Task: estimate the rev-vdW-DF2 result for the band of the rock of CH3 bonded to Si (the highest in wavenumber of 3 such; one mode per cell) at the reacting site after the step SiMe3* → SiMe2* + Me* (earlier: SiMe3(NMe2) dissociates at its bond to NMe2) on clean Ir(111) surface (1.0 nm² cell) (remark: not checked against measurements; the product may have lower forms).
Answer: IR band intensity per simulation cell (electric field along the surface normal) 23 km/mol

Task: estimate the DFT-HSE06 result for a Pb atom occupying an Al lattice site (Pb$_\text{Al}$) in luzonite Ga$_{0.75}$Al$_{0.25}$As (#215) (an ordered alloy).
Answer: closest lead–arsenic distance, charge state +1 2.64 Å and off-centre displacement of the Pb atom at charge +1 0.01 Å

Q: What does r2SCAN+rVV10 give for polar o-HfO$_2$ (011) (bulk Pmn2_1, free-standing slab, 5 cation layers) (indexed on a 3.4 × 5.1 × 3.8 Å cell, at -1.5% biaxial strain, bare, faces named by its polarization as cut) (remark: not checked against measurements; the film left that phase as it relaxed, and what it became depends on the search)?
A: The mean cation–O bond length for 2-coordinate O on the positively polarized surface is 1.97 Å, the mean Bader charge q$_B$ of μ_2-O at the surface on the positive side of the polarization is -1.22 e, the mean cation–O bond length for 3-coordinate O on the positively polarized surface is 2.12 Å, the mean Bader charge q$_B$ of μ_3-O at the surface on the positive side of the polarization is -1.33 e, the mean cation–O bond length for 4-coordinate O on the positively polarized surface is 2.18 Å and the mean Bader charge q$_B$ of μ_4-O at the surface on the positive side of the polarization is -1.35 e.

Task: estimate the DD-RSH-CAM result for a Ni atom occupying an Al lattice site (Ni$_\text{Al}$) in CuAu-ordered Ga$_{0.5}$Al$_{0.5}$As (#115) (an ordered alloy).
Answer: closest nickel–arsenic distance, charge state 0 2.46 Å, off-centre displacement of the Ni atom at charge 0 0.07 Å, closest nickel–arsenic distance, charge state -1 2.46 Å and off-centre displacement of the Ni atom at charge -1 0.09 Å

Q: What does harmonic transition-state theory on RPBE//rev-vdW-DF2 give for the decomposition of surface-bound CH$_3$NC(CH$_3$)NCH$_2$O to surface-bound CH$_3$NC(CH$_3$)NCH$_2$ and oxygen adatom on Cu(111)?
A: The log10(k$_f$/s⁻¹) at 200 °C is 2.1, the log10(k$_f$/s⁻¹) at 300 °C is 4.0, the log10(k$_f$/s⁻¹) at 400 °C is 5.3 and the log10 of the reverse rate coefficient in s⁻¹ per surface site at 300 °C, for unit coverages of the reacting species is 10.6.

Task: estimate the optB88-vdW on rev-vdW-DF2 geometries result for an ordered monolayer of the amine C8H19N (R-NH2 → RNH2*, R = octyl) on bare (110) surface of RuAl (3.99 molecules per nm², 1 per cell) (remark: this kind of calculation missed its lab check; r2SCAN+rVV10's magnetism here may be an artefact; such changes were mostly too negative; noisy by about 0.05 eV).
Answer: WF shift vs. uncoated substrate -2.60 eV

Q: What does RPBE//rev-vdW-DF2 give for *NH$_3$ → *NH$_2$ + *H on CO*-precovered Ru(0001), 9.8 CO* nm⁻² (1.02 nm² cell)?
A: The E$_a$ from the adsorbed reactant is 1.82 eV, the reverse barrier referenced to the products adsorbed separately is 1.22 eV and the transition-state destabilisation relative to the clean surface, both energies referenced to the gas (positive = less stable) is 0.31 eV.

Task: estimate the HSE06-D3(BJ)//r2SCAN+rVV10 with a ωB97M-V cluster correction result for the etch step (*N)3Si(NH2) + HCl(g) → (*N)3SiCl + NH3(g) (HCl replacing NH2) on amorphous Si3N4 with 4.3 NH2 and 4.3 NH per nm² (at the Si that starts bonded to N at 1.72, N at 1.75, N at 1.77 and N at 1.77 Å, whose 1.72 Å bond breaks, 1.16 nm² cell) (remark: not checked against measurements; its edge-sharing tetrahedra may be unusually reactive; one patch of a glass that a learned potential made; one site of one small amorphous model; the surface is metastable, as it has a lower form).
Answer: energy of reaction for infinitely separated reactants and products -0.59 eV, energy of the adsorbed products relative to the separated reactants -1.01 eV and desorption energy E$_{des}$ of the volatile product 0.42 eV